DFT results

bare TiN(100) surface versus an amorphous SiO$_{2}$ surface with 4.1 OH per nm², initial uptake of (1-ethyl-1,4-cyclohexadiene)(ethylbenzene)ruthenium after the inhibitor butylphosphonic acid (100 Pa; a full layer wherever it stays), 10 Pa precursor partial pressure by transition-state theory on r2SCAN+rVV10 (no better than guessing on published processes) (remark: this method missed its lab check on sticking probabilities; first steps on ideal surfaces, not a film's selectivity; one patch of a glass that a learned potential made; the reference surface relaxed to a lower form; the slab has a lower form; this approach missed its lab check on selectivity; uptake on SiO2 may be too low; uptake on TiN(100) may be too low) -> orders of magnitude in uptake-rate ratio, TiN(100) over SiO$_{2}$, at 150 °C -72.1, orders of magnitude in uptake-rate ratio, TiN(100) over SiO$_{2}$, at 250 °C -59.3, orders of magnitude in uptake-rate ratio, TiN(100) over SiO$_{2}$, at 350 °C -50.7
cyclo[C(CCH)CHCHCHCHCH] adsorbed on Mo(110) precovered with 10.7 O per nm², 1.12 nm² of surface per periodic cell by rev-vdW-DF2 (remark: this method missed its lab check on clean surfaces; the layer rearranges into a higher form than its reference, and a lower one may exist; the layer has a lower arrangement that the search missed) -> surface binding energy of the adsorbate, E$_{b}$ (negative if bound) -3.67 eV, change in E$_{ads}$ with respect to the pristine surface (positive = less strongly bound) 1.92 eV
gaseous SeMe(CF3)⁻, doublet, in loosely held pieces, anion of: methyl(trifluoromethyl)selenium by ωB97X-D3(BJ) -> q$_{Hirshfeld}$(Se) -0.57 e, Hirshfeld N$_{α}$ − N$_{β}$ for the Se atom 0.00
B–N bond scission in BN* to give B* and N* on CsCl-structured RuSi(110) with mixed Ru/Si termination by rev-vdW-DF2 (remark: not checked against measurements; the surface itself rearranges) -> ΔE$_{r}$ (each adsorbed species calculated separately) 0.84 eV
bare TiN(100) surface, reaction RuO4 → RuO3* + O* at a full inhibitor layer of butanethiol (bound by BuSH → C4H9S* + ½ H2; 5.6 per nm²), in-plane cell area 1.78 nm², pressure of the gas 10 Pa by transition-state theory on rev-vdW-DF2//r2SCAN+rVV10 (remark: not checked against measurements; a surface atom is drawn up, over an unknown barrier; from a constrained structure, not a true saddle; other bonds change too; the inhibitors move aside, over an unknown barrier; the reference layer relaxed to a lower form; the top may be a constrained point on the way into the layer; with estimated vibrations) -> lg(k/s⁻¹) for the reaction starting from the adsorbed state, 250 °C -3.1
amorphous hydrogenated silicon carbide (a-SiC:H) containing 42 at.% hydrogen (Si$_{40}$C$_{44}$H$_{60}$ model), reaction Si-Si + HF → Si-F + H-Si of one molecule with one Si-Si bond, 3-bond average, typical sites by rev-vdW-DF2 on r2SCAN+rVV10 geometries (remark: the same calculation in r2SCAN+rVV10 missed its lab check on reaction energies; the glass is a bond-switching model; many such bonds gave no path; at some sites the attacked bond doesn't fully break) -> overall reaction energy from the free gas molecule and guest-free glass to the product (negative if downhill) 0.08 eV
clean AlN(0001)-2×2 with Al adatoms, reaction SiH4(g) → SiH3* + H* (dissociative adsorption; SiH3 goes to the Al adatom and H to the Al rest atom) at an adatom and the nearest rest atom (bare Al and bare Al), 1.00 nm² cell by rev-vdW-DF2//r2SCAN+rVV10 (remark: not checked against measurements) -> adsorption energy E$_{ads}$ of the reactant (negative = exothermic) -0.53 eV
gaseous Cu(C13H25N2)(C8H18Si2) (C13H25N2 has SMILES CC(=CC(C)=NCC(C)C)[N-]CC(C)C, C8H18Si2 has SMILES C[Si](C)(C)C#C[Si](C)(C)C), from the crystal with space group P-1, 2 formula units per primitive cell by rev-vdW-DF2 -> total dipole moment μ$_{tot}$ 0.70 D, lowest harmonic vibrational frequency 4 cm-1, average Cu–C bond length 1.960 Å, average Cu–N bond length 1.939 Å
Sn_Mo defect 2.4 Å beneath the Si-terminated (110) surface of Mo$_{3}$Si by RPBE on rescaled rev-vdW-DF2 geometries (remark: the same calculation in rev-vdW-DF2 missed its lab check on pure metals; metastable, as a structure with a displaced host atom lies lower) -> substitutional defect formation energy with chemical potentials from solid α-Sn and solid Mo 2.91 eV, segregation energy ΔE$_{seg}$ referenced to a like site 4.1 Å beneath the surface (negative values favour this site) 0.00 eV
a shorted capacitor of wurtzite GaN (0001) between N-ended HfN(111) electrodes, 8 cation planes thick, rock-salt HfN strained to fit the film, abrupt single-domain model by PBEsol with a finer k-mesh on r2SCAN+rVV10 geometries (remark: the same calculation in HSE06 missed its lab check; an electrode reconstructed; sensitive to the k-mesh; a band edge is near the Fermi level in r2SCAN+rVV10, so carriers may spill into the film; in GaN, electron barriers came out too high and hole barriers too low) -> electron SBH at the interface on the tail side of the polarization vector -0.16 eV, n-type Schottky barrier with polarisation pointing towards the interface 0.25 eV, hole SBH at the interface on the tail side of the polarization vector 2.06 eV, hole injection barrier at the electrode to which the polarization points 1.65 eV
low-cristobalite SiO$_{2}$(101) (single-silanol coverage: 4.9 nm⁻²), band of the bend of OH bonded to Si (the lower in wavenumber of 2 such; one mode per cell) at the reacting site before the step O-Hf(C5H5)(NMe2)2* → O-HfH(C5H5)(NMe2)* + MeN=CH2 (earlier: HfCp(NMe2)3 binds at O-H and loses NMe2 as HNMe2), cell covering 1.6 square nanometres by rev-vdW-DF2 (remark: such values missed their lab check in r2SCAN+rVV10) -> harmonic normal-mode frequency 1035 cm-1
reaction MoI4(g) + 3 SiH4(g) → MoSi2(s) + SiI4(g) + 6 H2(g) by r2SCAN+rVV10//rev-vdW-DF2 (remark: this method missed its lab check, putting depositions too far uphill) -> ΔE$_{elec}$ of reaction -3.24 eV, reaction Gibbs energy at 200 °C with all gaseous species at partial pressures of 1 bar -4.61 eV, reaction Gibbs energy at 300 °C with all gaseous species at partial pressures of 1 bar -4.86 eV, reaction Gibbs energy at 400 °C with all gaseous species at partial pressures of 1 bar -5.12 eV